DFT results

Within r²SCAN, the (1 0 0) facet of TiZr4SiSb2 [#140] is found to have a work function of 3.99 eV. Within r²SCAN, the (2 1 1) facet of Cr3Si-type V3As is found to have a work function of 3.91 eV. The (20-21) facet of D019 GaTi3 [#194] was studied in PBEsol, where its work function equals 4.16 eV. Within r²SCAN, the (0 0 1) facet of RuMg2Si2 [#12] is found to have a work function of 4.35 eV. Within r²SCAN, the (221) surface of A15 Ta3Au [Pm-3n] is found to have a work function of 4.03 eV. Within r2SCAN+rVV10, the (3 1 1) facet of AsTe [#225] is found to have a work function of 4.42 eV. The (3 3 2) facet of IrNiHf4 [#97] was studied in r²SCAN, where its work function equals 4.00 eV. The (0 0 1) facet of Pt2SrAs2 [#14] was studied in r2SCAN+rVV10, where its work function equals 4.00 eV. The (20-1) surface of Sr2OsTaO6 [C2/m] was studied in r²SCAN, where its work function equals 2.88 eV. The (1 0 0) facet of PtScGe [#62] was studied in r2SCAN+rVV10, where its work function equals 2.99 eV. Within r²SCAN, the (1 0 1) facet of RuScB2 [#62] is found to have a work function of 2.94 eV. The (102) surface of TiB [Pnma] was studied in r²SCAN, where its work function equals 4.20 eV. Within r²SCAN, the (1 3 0) facet of AlZr3C [#63] is found to have a work function of 3.75 eV. The (11-20) surface of Sc3CuGa2 [P-3m1] was studied in r²SCAN, where its work function equals 3.98 eV. The (3 1 0) facet of Sc5SiS4 [#87] was studied in r²SCAN, where its work function equals 3.09 eV. The (2 0 -1) facet of Rh3Sc2Ge5 [#15] was studied in r²SCAN, where its work function equals 4.42 eV.